(11-20) ZrTiGe<sub>2</sub> surface [R-3m], 7.6 Å film; DFT-LDA; work function: 4.6 eV